Calculated properties

NbN in P-6m2, Re on Nb's site
functional: r2SCAN meta-GGA
remark: not checked against measurements
solution energy of Re relative to bulk Re and bulk Nb: 2.86 eV

amorphous 1:3:6 indium-gallium-zinc oxide, O atom (bonded to 2 Ga and 2 Zn; 2.55 Å from the defect) at an O vacancy holding two H (charge 0; as two H on metals; the missing O was bonded to 2 Ga and 1 Zn; nearest metals Ga at 1.8 Å, Ga at 1.9 Å, Zn at 2.5 Å, Ga at 2.6 Å and Zn at 3.2 Å)
functional: HSE06 on r²SCAN geometries
remark: such values missed their lab check; a learned potential made the glass
¹⁷O quadrupolar coupling constant C_Q: 2.34 MHz

zincblende InP, (P_{In} + Cd_{In}) complex, charge -1, C1 symmetry, local vibrational mode: the 10th highest of 10, in a phonon gap
functional: r2SCAN meta-GGA
proportion of the vibrational mode's kinetic energy localised on the phosphorus of the defect: 0.24
fraction of the mode's kinetic energy on one P atom 2.28 Å from the defect P atom: 0.23
fraction of the mode's kinetic energy on a nearby In atom (larger contribution of 2 such atoms): 0.07
fraction of the mode's kinetic energy on one P atom 2.26 Å from the defect P atom: 0.07
fraction of the mode's kinetic energy on a nearby In atom (smaller contribution of 2 such atoms): 0.06
fraction of the mode's kinetic energy on one P atom 2.23 Å from the defect P atom: 0.06

aqueous conversion of [Sc(C3H3O4)(H2O)5]²⁺ (pentagonal bipyramidal, singlet, ligand bound by 2 carboxyl O, protonated at carboxyl O) to [Sc(C3H3O4)(H2O)6]²⁺ (capped trigonal prismatic, singlet, ligand bound by 1 carboxyl O, protonated at carboxyl O), balanced by liquid water; ligand, in any protonation state: malonate
functional: r²SCAN-D4/SMD//B3LYP-D4 with no outer waters
remark: not checked against measurements
standard Gibbs energy difference (products − reactants) at 25 °C: 12.1 kJ/mol

YAl3N4 in Cm, Br on N's site, an ordered alloy, on the 2a site with 4 Al neighbours at a mean 2.02 Å, in the growth that favours it most, with chemical potentials relative to the elements of -2.6 eV for Br and -2.89 eV for N
functional: r²SCAN with HSE06 band edges
remark: a lower state may be missing; the host itself is unstable; the chemical potentials are unsure; not converged with the cell's size; not checked against measurements
ΔE_f(q = +2) with the Fermi energy at the VBM: -3.77 eV
defect formation energy E^f for a mid-gap Fermi level: -0.06 eV

HF + Ti(OH)3(NHTiF3) reaction yielding TiF4 + Ti(OH)3(NH2) in water, solutes in molecular (undissociated) form, 1 M in pure water, implicit solvation only
functional: DLPNO-CCSD(T)/CBS//B3LYP-D4 plus ωB97M-V/SMD solvation
remark: checked against only a few measurements; the continuum hydrates HF too weakly
reaction free energy at 25 °C: -123.9 kJ/mol

bare GaN(10-10), surface N atom (bonded to 3 Ga, and to O of the adsorbate; 0.2 Å below the adsorbate-free surface's top heavy atom) beside adsorbed atomic O, coverage 1.01 per nm²
functional: r²SCAN+rVV10
d_min(N–Ga): 1.89 Å
length of the longest nitrogen–gallium bond: 1.96 Å
distance from surface N to the bonded O atom of the adsorbate: 1.52 Å

O-modified Cu(111) (9.1 O nm⁻² added to the bare surface), recoil ejection of O from the surface, individual trajectory of oxygen recoiling perpendicularly outward from 1.45 Å below the slab's highest atom, initial kinetic energy 7.426 eV, 4 O–Cu bonds to the surface, 0 K, 0.66 nm² cell
functional: r²SCAN molecular dynamics
normal component of the O kinetic energy after 57.93 fs: 1.21 eV
normal component of the O kinetic energy after 70.76 fs: 0.98 eV
normal component of the O kinetic energy after 86.72 fs: 0.87 eV

the reaction RuCp2(g) + CH3CH(CH3)OH(g) → Ru(s) + 2 CpH(g) + CH3C(CH2)OH(g)
functional: RPBE//rev-vdW-DF2
remark: this method missed its lab check, putting depositions too far uphill
reaction free energy ΔG(T = 200 °C, p_i = 1 bar for each gas): 0.11 eV
reaction free energy ΔG(T = 300 °C, p_i = 1 bar for each gas): -0.09 eV

(101)-oriented α-cristobalite SiO2 with a single-silanol surface concentration of 4.9 × 10¹⁴ cm⁻², C atom (in CHCoO2; bonded to H, 2 O and Co) of the adsorbed product of the step O-Co(C5H5)* + HCOOH → O-Co(O2CH)* + CpH (earlier: CoCp2 binds at O-H and loses Cp as CpH), coverage 0.61 × 10¹⁴ cm⁻²
functional: HSE06 ΔSCF on r²SCAN+rVV10 geometries
remark: its lab check passed, but had no case like this; the product may have lower forms; less sure, as electrons probably drifted into a level that the hole pulls down
BE(C 1s) relative to E_vac of the surface prior to adsorption (single-line experimental calibration): 294.90 eV

zincblende GaP, diffusion of interstitial antimony, path: the lowest for long-range travel, charge -1
functional: GGA-PBEsol
remark: a rival form or path lies close; not checked against measurements
volume of migration, defined as +∂E_m/∂p: -2.3 Å³
rate of change of the diffusion barrier with equibiaxial tensile strain in the (001) plane, lowest value over orientations: -45 meV/%
highest slope of migration energy vs. tensile biaxial strain in the (001) plane among hop orientations: 131 meV/%
lower limit over orientations of the slope of hopping barrier versus tensile strain, uniaxial loading along [110]: -22 meV/%
maximum strain derivative of the migration barrier over orientations, uniaxial stress along [110] (tensile strain positive): 128 meV/%

aqueous reaction GeF3-OSi(OH)3 + HF (Ge–O cleavage, Ge silicate cluster model), 3 additional explicit H₂O, etchant at 1 mol L⁻¹, associative reaction path
functional: ωB97M-V/C-PCM//B3LYP-D4
remark: this method missed its lab check
Gibbs energy ΔG of the post-reactive complex relative to the reactants at infinite separation (25 °C): -36.7 kJ/mol